Calculated properties

decomposition of adsorbed Ti(CH3)Cl3 to adsorbed Ti(CH3)Cl2 and adsorbed Cl on silicon-terminated C54 TiSi2(111) with 5.9 preadsorbed iodine atoms per square nanometer, 1.36 nm² cell / optB88-vdW//rev-vdW-DF2 (remark: the same calculation in rev-vdW-DF2 missed its lab check on clean surfaces' barriers; the layer has a lower arrangement that the search missed; any barrier to entering the layer is left out) / transition-state energy relative to the gas-phase reactant -0.24 eV
amorphous In-Ga-Zn oxide (In:Ga:Zn = 2:1:3), O atom (bonded to 1 In and 3 Zn; 3.80 Å from the defect) at an O vacancy holding two H (charge +2; as one H on metal and a hydroxyl; the missing O was bonded to 4 In; nearest metals In at 2.2 Å, In at 2.2 Å, In at 2.5 Å, Zn at 3.0 Å and In at 3.1 Å) / DFT-r2SCAN (remark: not checked against measurements; a learned potential made the glass; includes a lasting rearrangement of the glass; without the cell's charged background, about 0.2 eV higher per unit of positive charge; with the core hole its sign may differ) / O 1s binding energy shift in the initial-state approximation, relative to the O mean in the pristine film 0.06 eV / change in the atom's initial-state O 1s binding energy on introducing the defect 0.10 eV
amorphous oxide with a metal composition of In:Ga:Zn = 1:4:1, Ga atom (bonded to 4 O; to 6 O without the defect; 3.97 Å from the defect) at interstitial H (charge -1; as H on metal; nearest metals In at 1.9 Å, In at 2.1 Å, Ga at 2.8 Å, In at 3.0 Å and Ga at 3.0 Å) / DFT-r2SCAN (remark: not checked against measurements; a learned potential made the glass; usually not the lowest form at this charge; without the cell's charged background, about 0.2 eV higher per unit of positive charge; with the core hole its sign may differ) / Ga 1s binding energy shift in the initial-state approximation, relative to the Ga mean in the pristine film 0.38 eV / change in the atom's initial-state Ga 1s binding energy on introducing the defect 0.40 eV
zincblende aluminum monophosphide (F-43m), point defect C_P, charge -1 / r²SCAN + T-matrix (remark: not checked against measurements; the defect's scattering is probably a little low; a charged defect's resonance can depend on the cell's size) / lowest phonon scattering resonance frequency (sharp or broad) from phase-shift analysis 6.6 THz
SiO2 (silicon(IV) oxide) (P3121), cleavage fracture on (11-20) planes, α-quartz structure, a corrugated cut whose sides interlock by 1.41 Å, with O outermost on both sides / DFT-r2SCAN (remark: not checked against measurements; may depend on the slab's thickness; the slab may have begun to change phase, so it may depend on the thickness; the clean faces are a reconstruction, which may need heat to form) / relaxed work of separation W_sep in the 1×1 surface cell (both surfaces combined) 3.03 J/m2
first-formed intermediate in the aqueous reaction of HF with the ZrO2 model cluster Zr(OH)F2-OZr(OH)3 that cleaves the zirconium–oxygen bond, 3 further explicit waters, etchant at 1 mol/L, a path on which the metal first binds the new group; at this point: with the bond whole and a new group other than water on the metal / B3LYP-D4/C-PCM / d(Zr–O) for the bond to the leaving group 1.991 Å
surface reaction Al(CH3)2Cl* → Al(CH3)2* + Cl* over Al3Sc(111) (Al/Sc termination) at a Me-amd coverage of 2.5 per nm², 2.03 nm² cell, Me-amd: N,N'-dimethylacetamidinate / rev-vdW-DF2 (remark: this method missed its lab check on clean surfaces' barriers) / ETS − EIS, with the adsorbed reactant as initial state 0.29 eV / transition-state energy relative to the gas-phase reactant -0.91 eV
amorphous oxide with a metal composition of In:Ga:Zn = 3:2:1, O atom (bonded to 2 In and 1 Zn at 2.00 to 2.12 Å), defect-free, quenched sample 7 / HSE06 on r²SCAN geometries (remark: such values missed their lab check; a learned potential made the glass; the sign means little, as η is near 1) / ¹⁷O quadrupole coupling constant (C_Q) -3.99 MHz
amorphous In-Ga-Zn oxide (In:Ga:Zn = 1:3:6), O atom (bonded to 1 Ga and 2 Zn; 2.96 Å from the defect) at an O vacancy (charge +2; the missing O was bonded to 1 In, 1 Ga and 2 Zn; nearest metals Ga at 2.2 Å, Zn at 2.2 Å, Zn at 2.3 Å, In at 2.5 Å and Zn at 2.9 Å) / DFT-r2SCAN (remark: such values missed their lab check; a learned potential made the glass) / ¹⁷O quadrupole coupling constant (C_Q) 5.29 MHz / asymmetry parameter η of the electric field gradient tensor 0.47
Cu(hfac)(vtms) adsorbed on Al/Cu-terminated η2-CuAl(001) (axes b < c < a), hfac: hexafluoroacetylacetonate, vtms: vinyltrimethylsilane, SiC5H12 / detailed balance with unit sticking on r²SCAN+rVV10//rev-vdW-DF2 (remark: the same calculation in rev-vdW-DF2 missed its lab check on binding energies) / log10 k_des(200 °C) in s⁻¹ -23.0 / log10 k_des(300 °C) in s⁻¹ -15.7 / log10 k_des(400 °C) in s⁻¹ -10.6
a-HfO2/a-Al2O3 stack, O atom (bonded to 1 Al at 1.80 Å and 2 Hf at 2.08 to 2.24 Å; 2.4 Å from the defect's centre; 0.8 Å into the amorphous HfO2 from the interface) at interstitial H (charge -1; 0.2 Å into the amorphous HfO2 from the interface) in a stack / r²SCAN ΔSCF on HSE06 geometries (remark: atoms' shifts narrowly missed their lab check; one small model of the interface; includes a wider rearrangement of the stack) / core-level shift (CLS) of O 1s from its mean binding energy inside the pristine (defect-free) amorphous HfO2 0.04 eV
free-standing slab model of the anatase (I41/amd) TiO2 (101) surface containing 6 cation layers, 2×1 cell, bare, doped with 2 Nd for Ti and 1 O vacancy per 39 Å² cell, dopants in the outermost cation layer / PBEsol on r²SCAN+rVV10 geometries (remark: the same calculation in r2SCAN+rVV10 missed its lab check) / Nd dopant segregation energy from the center of the film (negative favors segregation) -0.194 eV per Nd
a-GaZnO (Ga:Zn = 1:5), O atom (bonded to 4 Zn; 3.75 Å from the defect) at an O vacancy with one H 2.5 Å away (charge -1; as H on metal; the missing O was bonded to 1 Ga and 3 Zn; the metals nearest to the vacant site are Ga at 1.6 Å, Zn at 1.6 Å, Zn at 1.7 Å, Zn at 2.5 Å and Ga at 3.2 Å) / DFT-r2SCAN (remark: such values missed their lab check; a learned potential made the glass; metals trap two of the electrons, and in HSE06 such forms are almost never as stable as charge +1) / ¹⁷O quadrupole coupling constant (C_Q) 2.78 MHz / asymmetry parameter η of the electric field gradient tensor 0.28
mixed H/Br-terminated Ge(110), made from the one-H-per-top-Ge-atom surface by replacing 8.8 H per nm² with Br, removal of one surface atom as GeBr(g), 1.36 nm² cell / HSE06//r²SCAN+rVV10 (remark: not checked against measurements; a rebuilt layer, which a real surface needn't reach; an upper bound) / lowest-energy removal cost among the sites examined, any ligands taken off the surface 3.64 eV
bare amorphous Al2O3, one impact of a neutral 15 eV Ar atom, incident along the normal, on a line that passes 0.79 Å from O 0.6 Å below the top and 0.88 Å from Al 1.2 Å below the top, slab at 0 K, depths below the host's highest atom, negative above it / r²SCAN molecular dynamics (remark: one trajectory, not a mean; a learned potential made the glass) / depth z of the projectile 70.8 fs into the simulation -0.55 Å / depth z of the projectile 93.1 fs into the simulation -0.96 Å / depth z of the projectile 117.1 fs into the simulation -1.41 Å
H3PO4-mediated Sn–O bond scission in the SnO2 model cluster Sn(OH)3-OSn(OH)3 in water, no further explicit waters, etchant at 1 mol/L, a path on which the metal first binds the new group / ωB97M-V/C-PCM//B3LYP-D4 (remark: this method missed its lab check; the change with temperature is unreliable; the metal has fewer neighbors than in many solids, so may react far more easily than its film; the metal may hold too few waters; ωB97M-V's barriers on metals are below measured ones; forms with a further bridge, which can be much lower, were left out) / per-bond log10 TST rate (rate in s⁻¹) for 1 M etchant at T = 80 °C 2.9 / per-bond log10 TST rate (rate in s⁻¹) for 1 M etchant at T = 160 °C 4.9